HSE06+D3(BJ)//r2SCAN+rVV10 predicts that a 6-atom Cu cluster on α-cristobalite SiO2(101) with 4.9 F per nm² (lowest form found, unreacted with the surface) (remark: the same calculation in r2SCAN+rVV10 missed its lab check) has a binding energy per atom against isolated adatoms (positive if bound) of 1.59 eV, a binding energy per atom against free atoms (positive if bound) of 1.81 eV and an energy to split into adsorbed clusters of 4 and 2 atoms of 2.28 eV.
PBEsol on r2SCAN+rVV10 geometries predicts that a free-standing TiO2(101) thin film (rutile, P42/mnm, 6 cation layers) (2×1 cell, with 1 × (O replaced by 2 F) on each face per 50 Å² cell) (remark: not checked against measurements; these methods wrongly put other TiO2 phases below rutile) has an energy relative to the bulk rutile (P42/mnm) phase and free HF and H2O at 0 K of 134.4 meV per cation.
PBE0-D3(BJ)/SMD//B3LYP-D4 with no outer waters gives the aqueous conversion of [Ge(HPO4)(OH)3]⁻ (tetrahedral, singlet, ligand bound by 1 phosphoryl O, protonated at phosphoryl O) to [Ge(H2PO4)(OH)4]⁻ (trigonal bipyramidal, singlet, ligand bound by 1 phosphoryl O, protonated at phosphoryl O ×2) (balanced by liquid water; ligand, in any protonation state: phosphate) (remark: not checked against measurements) a standard Gibbs energy change at 25 °C of 5.5 kJ/mol.
B2GP-PLYP-D3(BJ)//ωB97X-D3(BJ) predicts that the Rh(CO)⁻ + SiH3 channel of dissociative attachment to Rh(SiH3)(CO) in the gas phase (remark: not checked against measurements) has a thermochemical threshold energy at 0 K of 1.48 eV.
ωB97M-V//ωB97X-D3(BJ) predicts that the vapor-phase elimination of atomic F from ReF2 to give ReF (remark: not checked against measurements; a ground state's spin is unsure) has a bond dissociation energy at 0 K of 5.12 eV.
harmonic transition-state theory on r2SCAN+rVV10//rev-vdW-DF2 predicts that CHCHC* → CHCC* + H* on the Al-terminated Al3Ta(110) surface (remark: the same calculation in rev-vdW-DF2 missed its lab check on barriers) has a log10 of the forward rate constant in s⁻¹ (200 °C) of -3.9, a log10 of the forward rate constant in s⁻¹ (300 °C) of -0.9, a log10 of the forward rate constant in s⁻¹ (400 °C) of 1.2 and a log10 of the backward rate constant in s⁻¹ (300 °C, per site at unit coverages) of 0.1.
r2SCAN+rVV10 predicts that W_3 cluster on the clean TiC(100) surface (lowest-lying isomer found, unreacted with the support) (remark: this method missed its lab check; rests on an intact structure that is metastable against reacting with the surface) has a binding energy per atom against isolated adatoms (positive if bound) of 0.62 eV, an energy to detach one atom as an isolated adatom of 1.61 eV, an energy per atom relative to the bulk metal of 2.70 eV and a binding energy per atom against free atoms (positive if bound) of 5.65 eV.
r²SCAN predicts that a free-standing 1.42 nm thick (111) film of Al3Sc [Pm-3m] (6 atomic layers) (remark: not checked against measurements) has an excess energy over the bulk crystal (0 K) of 0.205 eV/atom and an excess energy per nominal surface area (0 K) of 1.36 J/m².
r2SCAN+rVV10 predicts that w-GaN:Y with Y at 16.7% of cation sites (film orientation (0001), -3% biaxial strain, Ga40Y8N48 simulation cell, one quasi-random structure) (remark: this method missed its lab check) has an optical permittivity perpendicular to c of 5.63 and an optical permittivity along c of 5.91.
LC-ωPBE-D3(BJ)/SMD//B3LYP-D4 gives the aqueous oxidation of the Si-Sn bond of SiF3-SnH3 (a cluster model of SiGeSn) by peracetic acid (3 further explicit waters, etchant at 1 mol/L, multistep oxidation) (remark: this method missed its lab check; the change with temperature is unreliable) a log10 of the Eyring rate per bond in s⁻¹ (80 °C, 1 mol/L of etchant) of 3.1.
r2SCAN+rVV10 predicts that w-GaN:Lu with Lu at 33.3% of cation sites (film orientation (0001), 0% biaxial strain, Ga32Lu16N48 simulation cell, one quasi-random structure) has a volume per cation site of 25.69 Å³, a c/a ratio of 1.567, a mean internal parameter u of 0.3875 and a mean in-plane stress (positive if tensile) of 0.0 GPa.
r²SCAN gives wurtzite-type GaN with zinc substituted on 6.25% and tungsten on 2.08% of the cation sites (zero pressure, one Ga44Zn3WN48 SQS, single-domain state) (remark: not checked against measurements) an elastic constant C11 of 345 GPa, an elastic constant C12 of 131 GPa, an elastic constant C13 of 94 GPa, an elastic constant C33 of 369 GPa and an elastic constant C44 of 91 GPa.